DFT results

the reaction Mo((CH3)3CN)* + O* → Mo(CH3C(CH2)(CH3)N)* + OH* on Mo(321) was studied in harmonic transition-state theory on optB88-vdW//rev-vdW-DF2 (remark: the same calculation in rev-vdW-DF2 missed its lab check on barriers), where its base-10 logarithm of the per-site forward rate constant in s⁻¹ at 200 °C and unit coverages equals -5.3, its base-10 logarithm of the per-site forward rate constant in s⁻¹ at 300 °C and unit coverages equals -2.3, its base-10 logarithm of the per-site forward rate constant in s⁻¹ at 400 °C and unit coverages equals -0.1 and its 300 °C reverse rate constant per site at unit coverages, log10(k/s⁻¹) equals 1.5.
the reaction Rh(C2H4)2(Cp)* → Rh(cyclo[CCHCHCHCH])(C2H4)2* + H* on Al/Rh-terminated RhAl(110) was studied in harmonic transition-state theory on rev-vdW-DF2 (remark: this method missed its lab check on barriers), where its log10(kf/s⁻¹) at 200 °C equals 8.7, its log10(kf/s⁻¹) at 300 °C equals 9.4, its log10(kf/s⁻¹) at 400 °C equals 9.8, its 300 °C reverse rate constant per site at unit coverages, log10(k/s⁻¹) equals -1.1 and its reactive sticking coefficient at 300 °C (log10) equals -1.5.
Within harmonic transition-state theory on rev-vdW-DF2, *NHNH → *NHN + *H over W(110) (remark: this method missed its lab check on barriers) is found to have a log10(kf/s⁻¹) at 200 °C of 2.5, a log10(kf/s⁻¹) at 300 °C of 4.4, a log10(kf/s⁻¹) at 400 °C of 5.8, a 300 °C reverse rate constant per site at unit coverages, log10(k/s⁻¹) of -1.1 and a reactive sticking coefficient at 300 °C (log10) of 0.0.
Within harmonic transition-state theory on rev-vdW-DF2, the surface reaction CH2NC_ads → CH2_ads + CN_ads at the Al/Co-terminated (110) surface of CoAl (remark: this method missed its lab check on barriers; the program warned about an electronic state; the barrier may be far too high, as the path may not begin at the reactant's lowest pose) is found to have a log10(kf/s⁻¹) at 200 °C of 5.7, a log10(kf/s⁻¹) at 300 °C of 6.9, a log10(kf/s⁻¹) at 400 °C of 7.7 and a 300 °C reverse rate constant per site at unit coverages, log10(k/s⁻¹) of 2.5.
the reaction dmap* → CH3N(CH3)CH2C(CH3)O* + H* on Al/Ni-terminated NiAl(110) (dmap: 1-dimethylamino-2-propoxide) was studied in harmonic transition-state theory on RPBE//rev-vdW-DF2, where its log10(kf/s⁻¹) at 200 °C equals 0.6, its log10(kf/s⁻¹) at 300 °C equals 2.8, its log10(kf/s⁻¹) at 400 °C equals 4.3 and its 300 °C reverse rate constant per site at unit coverages, log10(k/s⁻¹) equals 9.3.
Within harmonic transition-state theory on rev-vdW-DF2, the reaction Al(N(CH3)2)(CH3)2* → Al(N(CH3)2)(CH3)* + CH3* on Al/Sc-terminated Al3Sc(111) (remark: this method missed its lab check on barriers) is found to have a log10(kf/s⁻¹) at 200 °C of 7.5, a log10(kf/s⁻¹) at 300 °C of 8.5, a log10(kf/s⁻¹) at 400 °C of 9.2, a 300 °C reverse rate constant per site at unit coverages, log10(k/s⁻¹) of 6.6 and a reactive sticking coefficient at 300 °C (log10) of 0.0.
Within harmonic transition-state theory on RPBE//rev-vdW-DF2, the dissociation of adsorbed SiH into adsorbed H and Si on Ni(111) (remark: the saddle is mainly another motion than the bond's breaking) is found to have a log10(kf/s⁻¹) at 200 °C of 6.9, a log10(kf/s⁻¹) at 300 °C of 8.0, a log10(kf/s⁻¹) at 400 °C of 8.8 and a 300 °C reverse rate constant per site at unit coverages, log10(k/s⁻¹) of 7.4.
*BHCl → *BCl + *H over Cu(111) was studied in harmonic transition-state theory on RPBE//rev-vdW-DF2, where its log10(kf/s⁻¹) at 200 °C equals 10.0, its log10(kf/s⁻¹) at 300 °C equals 10.6, its log10(kf/s⁻¹) at 400 °C equals 10.9 and its 300 °C reverse rate constant per site at unit coverages, log10(k/s⁻¹) equals 9.8.
the reaction acac* + HI* → Hacac* + I* on Co(0001) (Hacac: acetylacetone (enol), acac: acetylacetonate) was studied in harmonic transition-state theory on optB88-vdW//rev-vdW-DF2 (remark: the same calculation in rev-vdW-DF2 missed its lab check on barriers; no saddle, as the path falls straight to the products), where its base-10 logarithm of the per-site forward rate constant in s⁻¹ at 200 °C and unit coverages equals 11.9, its base-10 logarithm of the per-site forward rate constant in s⁻¹ at 300 °C and unit coverages equals 12.0, its base-10 logarithm of the per-site forward rate constant in s⁻¹ at 400 °C and unit coverages equals 12.1 and its 300 °C reverse rate constant per site at unit coverages, log10(k/s⁻¹) equals 1.5.
Within harmonic transition-state theory on optB88-vdW//rev-vdW-DF2, TaBr* + H* → Ta* + HBr* on an Si-terminated TaSi2(10-12) slab (remark: the same calculation in rev-vdW-DF2 missed its lab check on barriers; the saddle is mainly another motion than the bond's breaking) is found to have a base-10 logarithm of the per-site forward rate constant in s⁻¹ at 200 °C and unit coverages of -15.4, a base-10 logarithm of the per-site forward rate constant in s⁻¹ at 300 °C and unit coverages of -10.2, a base-10 logarithm of the per-site forward rate constant in s⁻¹ at 400 °C and unit coverages of -6.6 and a 300 °C reverse rate constant per site at unit coverages, log10(k/s⁻¹) of 12.6.
Within harmonic transition-state theory on optB88-vdW//rev-vdW-DF2, H transfer from adsorbed CH2NH2 to the Mo/Si-terminated tetragonal MoSi2(110) surface to give CH2NH* and H* (remark: the same calculation in rev-vdW-DF2 missed its lab check on barriers) is found to have a log10(kf/s⁻¹) at 200 °C of 1.6, a log10(kf/s⁻¹) at 300 °C of 3.5, a log10(kf/s⁻¹) at 400 °C of 4.8 and a 300 °C reverse rate constant per site at unit coverages, log10(k/s⁻¹) of -0.8.
the surface reaction CH2CNHC_ads → CH2CNC_ads + H_ads on CoSi(100), Co/Si termination was studied in harmonic transition-state theory on r²SCAN+rVV10//rev-vdW-DF2 (remark: the same calculation in rev-vdW-DF2 missed its lab check on barriers; the slab's lower magnetic state isn't used), where its log10(kf/s⁻¹) at 200 °C equals -1.5, its log10(kf/s⁻¹) at 300 °C equals 1.0, its log10(kf/s⁻¹) at 400 °C equals 2.8 and its 300 °C reverse rate constant per site at unit coverages, log10(k/s⁻¹) equals -2.1.
Within harmonic transition-state theory on r²SCAN+rVV10//rev-vdW-DF2, the reaction Pt(CH3)2* → Pt(CH2)(CH3)* + H* on Pt(111) (remark: the same calculation in rev-vdW-DF2 missed its lab check on barriers; a stray imaginary mode, so a lower structure may lie near) is found to have a log10(kf/s⁻¹) at 200 °C of 8.9, a log10(kf/s⁻¹) at 300 °C of 9.5, a log10(kf/s⁻¹) at 400 °C of 9.9 and a 300 °C reverse rate constant per site at unit coverages, log10(k/s⁻¹) of 5.1.
Within harmonic transition-state theory on optB88-vdW//rev-vdW-DF2, the dissociation step *CH2C(C)C(C)CO → *CH2C(C)CC + *CO on the (0001) facet of Ru (remark: the same calculation in rev-vdW-DF2 missed its lab check on barriers) is found to have a log10(kf/s⁻¹) at 200 °C of 7.3, a log10(kf/s⁻¹) at 300 °C of 8.4, a log10(kf/s⁻¹) at 400 °C of 9.1 and a 300 °C reverse rate constant per site at unit coverages, log10(k/s⁻¹) of 2.0.
Within harmonic transition-state theory on optB88-vdW//rev-vdW-DF2, the surface reaction AlH3Br* + TiBr3* → TiHBr3* + AlH2Br* on the Al-terminated γ-TiAl(110) surface (remark: the same calculation in rev-vdW-DF2 missed its lab check on barriers; a bond is so stretched that an adsorbate may be little more than its pieces; further bonds break past the saddle) is found to have a base-10 logarithm of the per-site forward rate constant in s⁻¹ at 200 °C and unit coverages of 11.6, a base-10 logarithm of the per-site forward rate constant in s⁻¹ at 300 °C and unit coverages of 11.8, a base-10 logarithm of the per-site forward rate constant in s⁻¹ at 400 °C and unit coverages of 11.9 and a 300 °C reverse rate constant per site at unit coverages, log10(k/s⁻¹) of 10.4.
the reaction CCHCH(C)O* → CCHO* + CHC* on Ir(211) was studied in harmonic transition-state theory on RPBE//rev-vdW-DF2, where its log10(kf/s⁻¹) at 200 °C equals 8.1, its log10(kf/s⁻¹) at 300 °C equals 9.1, its log10(kf/s⁻¹) at 400 °C equals 9.9 and its 300 °C reverse rate constant per site at unit coverages, log10(k/s⁻¹) equals -2.4.
Within harmonic transition-state theory on RPBE//rev-vdW-DF2, the reaction SiHCl3* → SiCl3* + H* on Si-terminated C49-TiSi2(021) (axes a < c < b) (remark: the reactant is unbound in this method, so this means little) is found to have a log10(kf/s⁻¹) at 200 °C of 6.9, a log10(kf/s⁻¹) at 300 °C of 7.8 and a log10(kf/s⁻¹) at 400 °C of 8.4.
the reaction MoO2(NH)Br* → MoO2(NH)* + Br* on Mo/N-terminated β-Mo2N(001) was studied in harmonic transition-state theory on rev-vdW-DF2 (remark: this method missed its lab check on barriers; the program warned about an electronic state), where its log10(kf/s⁻¹) at 200 °C equals 11.9, its log10(kf/s⁻¹) at 300 °C equals 12.1, its log10(kf/s⁻¹) at 400 °C equals 12.2 and its 300 °C reverse rate constant per site at unit coverages, log10(k/s⁻¹) equals 10.5.
Within harmonic transition-state theory on r²SCAN+rVV10//rev-vdW-DF2, the reaction CHOH* → CH* + OH* on Si/Ti-terminated Ti5Si3(0001) (remark: the same calculation in rev-vdW-DF2 missed its lab check on barriers; run without spin, with rev-vdW-DF2's change with spin added; the program warned about an electronic state) is found to have a log10(kf/s⁻¹) at 200 °C of 12.2, a log10(kf/s⁻¹) at 300 °C of 12.4, a log10(kf/s⁻¹) at 400 °C of 12.5 and a 300 °C reverse rate constant per site at unit coverages, log10(k/s⁻¹) of -10.8.
the reaction Rh(cod)(Cp)* + O* → Rh(cod)* + cyclo[CH(O)CHCHCHCH]* on Rh(111) precovered with 7.6 O per nm² (1.57 nm² cell, cod: 1,5-cyclooctadiene) was studied in harmonic transition-state theory on RPBE//rev-vdW-DF2 (remark: the layer rearranges into a higher form than its reference, and a lower one may exist; the barrier may be too high, as the path starts above the reactants' lowest state; the search may have missed a lower arrangement of the layer; the barrier may be too low, as DFT didn't follow the whole path; the path may rise further; only an estimate, as no saddle converged; may be too fast, as any rise to the separated fragments isn't counted), where its base-10 logarithm of the per-site forward rate constant in s⁻¹ at 200 °C and unit coverages equals -20.8, its base-10 logarithm of the per-site forward rate constant in s⁻¹ at 300 °C and unit coverages equals -15.2 and its base-10 logarithm of the per-site forward rate constant in s⁻¹ at 400 °C and unit coverages equals -11.2.
CH3_ads → CH2_ads + H_ads on silicon-terminated tetragonal WSi2(112) was studied in harmonic transition-state theory on r²SCAN+rVV10//rev-vdW-DF2 (remark: the same calculation in rev-vdW-DF2 missed its lab check on barriers; the surface itself rearranges), where its log10(kf/s⁻¹) at 200 °C equals -3.0, its log10(kf/s⁻¹) at 300 °C equals -0.4, its log10(kf/s⁻¹) at 400 °C equals 1.5 and its 300 °C reverse rate constant per site at unit coverages, log10(k/s⁻¹) equals 2.8.
transfer of one Cl atom from adsorbed cyclo[CH(SiCl)CHCHCHCH] to the surface, giving cyclo[CH(Si)CHCHCHCH]*, on the silicon-terminated (10-12) facet of NbSi2 was studied in harmonic transition-state theory on RPBE//rev-vdW-DF2 (remark: the barrier may be too low, as DFT didn't follow the whole path), where its log10(kf/s⁻¹) at 200 °C equals 8.5, its log10(kf/s⁻¹) at 300 °C equals 9.1, its log10(kf/s⁻¹) at 400 °C equals 9.5 and its 300 °C reverse rate constant per site at unit coverages, log10(k/s⁻¹) equals 3.7.
SiH4* + F* → SiH3* + HF* on the Si-terminated IrSi(011) surface (b < a < c) was studied in harmonic transition-state theory on r²SCAN+rVV10//rev-vdW-DF2 (remark: the same calculation in rev-vdW-DF2 missed its lab check on barriers), where its base-10 logarithm of the per-site forward rate constant in s⁻¹ at 200 °C and unit coverages equals -6.1, its base-10 logarithm of the per-site forward rate constant in s⁻¹ at 300 °C and unit coverages equals -3.0, its base-10 logarithm of the per-site forward rate constant in s⁻¹ at 400 °C and unit coverages equals -0.8 and its 300 °C reverse rate constant per site at unit coverages, log10(k/s⁻¹) equals -1.7.
CH3CH2CH2* → CH3CH2CH* + H* on the Al-terminated Al3Ta(110) surface was studied in harmonic transition-state theory on RPBE//rev-vdW-DF2, where its log10(kf/s⁻¹) at 200 °C equals -5.2, its log10(kf/s⁻¹) at 300 °C equals -2.1, its log10(kf/s⁻¹) at 400 °C equals 0.1 and its 300 °C reverse rate constant per site at unit coverages, log10(k/s⁻¹) equals 3.1.